* Co4RhH (I4/m): r2SCAN maximum magnetic moment on an individual atom 1.93 μ_B, saturation magnetisation μ_0M_s 1.59 T, unsigned degree of spin polarisation at EF 73 %, lowest energy among non-FM spin configurations, referenced to FM 79 meV per magnetic atom
* AgMnTeI (Cc): a study of an altermagnet's splitting in HSE06 (with r2SCAN's k-mesh correction) (remark: from a coarse k-mesh) average altermagnetic splitting ⟨ΔE⟩ from HSE06 0.075 eV
* GdInCl6 (R-3): r2SCAN volume 27 Å3/atom
* LiCoSO3F3 (P-1), element: Li: r2SCAN+U mean binding energy of lithium in the compound 5.13 eV per atom, average voltage for full Li extraction 5.13 V, Li-induced volumetric strain with respect to the empty framework 4.7 %, energy above the convex hull of competing phases for the host emptied of all lithium 52 meV per atom, voltage averaged over the extraction of all lithium 5.13 V
* Hg3Au2S4 (P-1): r2SCAN+rVV10 incompressibility 20 GPa
* SrY2S4 (Pnma): r2SCAN, on the structure from r2SCANh, of the electrons alone, at long wavelengths r2SCAN refractive index 2.336, birefringence Δn (r2SCAN) 0.070
* Tl2AgCuF6 (Fm-3m): r2SCAN+rVV10 volume 15 Å3/atom
* ThC7 (C2/m): r2SCAN+rVV10 area-normalized exfoliation energy 32.6 meV Å⁻²
* Mg2MnPBr3 (P3m1), transition: Néel: r2SCAN+rVV10 fit to orders Curie–Weiss temperature ΘCW from exchange parameters fitted to magnetic orderings -2597 K
* ordered K0.75Na0.25At (Pm-3m): r2SCAN theoretical density 4.45 g/cm^3, formation energy with respect to competing phases 19 meV per atom
* LaRu2As2 (I4/mmm): r2SCAN net spin moment 0.0 μB/atom
* InF3 (R-3c): r2SCAN+U enthalpy of formation -2.8 eV per atom [experiment: formation enthalpy = -1189.9 kJ/mol (298 K)]
* Ag5V2Se8 (P-42m): PBEsol net spin moment 0.0 μB/atom
* B2 sodium fluoride: HSE06 theoretical smallest valence-to-conduction band separation at the same k-point 8.68 eV [experiment: NaF (Fm-3m): band gap = 11.5 eV (approximate value)]
* Fe2Co3NiGe2 (Pn-3m): r2SCAN maximum magnetic moment on an individual atom 3.10 μ_B, saturation magnetisation μ_0M_s 1.40 T, unsigned degree of spin polarisation at EF 22 %, lowest energy among non-FM spin configurations, referenced to FM 180 meV per magnetic atom
* Na2MnSnTe4 (C2): r2SCAN+rVV10 net spin moment 0.0 μB/atom